AlSb(110) [F-43m]/CaO(100) [Fm-3m], lattice match 2 / r2SCAN+rVV10 with HSE06 band edges / valence band offset (AlSb relative to CaO): 1.76 eV / conduction band offset (AlSb relative to CaO): -2.00 eV
Si(111) [Fd-3m]/PtS(101) [P42/mmc] / r2SCAN+rVV10 with HSE06 band edges / valence band offset (Si relative to PtS): 0.0663 eV / conduction band offset (Si relative to PtS): -0.385 eV
Cs2TeCl6(110) [Fm-3m]/CuGaS2(110) [I-42d] / r2SCAN+rVV10 with HSE06 band edges / valence band offset (Cs2TeCl6 relative to CuGaS2): -1.99 eV / conduction band offset (Cs2TeCl6 relative to CuGaS2): -0.983 eV
Cu3NbSe4(110) [P-43m]/Mg2Sn(110) [Fm-3m] / r2SCAN+rVV10 with HSE06 band edges / valence band offset (Cu3NbSe4 relative to Mg2Sn): -1.51 eV / conduction band offset (Cu3NbSe4 relative to Mg2Sn): 0.598 eV
BiSe2(10-1) [C2/m]/KN3(001) [I4/mcm] / r2SCAN+rVV10 with HSE06 band edges / valence band offset (BiSe2 relative to KN3): 1.70 eV / conduction band offset (BiSe2 relative to KN3): -2.87 eV
Cmce BaSiN2(010) on F-43m AlSb(110) / r2SCAN+rVV10 with HSE06 band edges / valence band offset (BaSiN2 relative to AlSb): 0.569 eV / conduction band offset (BaSiN2 relative to AlSb): 3.15 eV
RbLaO2(10-14) [R-3m]/Cu2ZnSnS4(001) [I-4] / r2SCAN+rVV10 with HSE06 band edges / valence band offset (RbLaO2 relative to Cu2ZnSnS4): -1.66 eV / conduction band offset (RbLaO2 relative to Cu2ZnSnS4): 1.76 eV
P63/mmc LaSeF(0001) on R-3c Al2O3(0001) / r2SCAN+rVV10 with HSE06 band edges / valence band offset (LaSeF relative to Al2O3): 2.27 eV / conduction band offset (LaSeF relative to Al2O3): -3.48 eV
Pb2ZrTiO6(100) [I4mm] [perovskite (110)]/CuGaSe2(110) [I-42d] / r2SCAN+rVV10 with HSE06 band edges / valence band offset (Pb2ZrTiO6 relative to CuGaSe2): -2.06 eV
P63/mmc Na3As(10-11) on Pca21 HfO2(100) / r2SCAN+rVV10 with HSE06 band edges / valence band offset (Na3As relative to HfO2): 4.29 eV / conduction band offset (Na3As relative to HfO2): -1.03 eV
BaHI(001) [P4/nmm]/Si(111) [Fd-3m] / r2SCAN+rVV10 with HSE06 band edges / valence band offset (BaHI relative to Si): -1.53 eV / conduction band offset (BaHI relative to Si): 0.850 eV
YNiBi(110) [F-43m]/GaAs(110) [F-43m] / r2SCAN+rVV10 with HSE06 band edges / valence band offset (YNiBi relative to GaAs): 0.558 eV / conduction band offset (YNiBi relative to GaAs): -0.528 eV
InS(101) [Pnnm]/CuAlS2(101) [I-42d], lattice match 2 / r2SCAN+rVV10 with HSE06 band edges / valence band offset (InS relative to CuAlS2): 0.283 eV / conduction band offset (InS relative to CuAlS2): -0.964 eV
GeO2(10-10) [P3121]/MgPdF6(0001) [R-3] / r2SCAN+rVV10 with HSE06 band edges / valence band offset (GeO2 relative to MgPdF6): 0.802 eV / conduction band offset (GeO2 relative to MgPdF6): 2.00 eV
CuGaSe2(101) [I-42d]/BN(0001) [P63/mmc] / r2SCAN+rVV10 with HSE06 band edges / valence band offset (CuGaSe2 relative to BN): 1.30 eV / conduction band offset (CuGaSe2 relative to BN): -2.85 eV
Pm-3m BaSnO3(110) on F-43m BP(110) / r2SCAN+rVV10 with HSE06 band edges / valence band offset (BaSnO3 relative to BP): -2.53 eV / conduction band offset (BaSnO3 relative to BP): -1.90 eV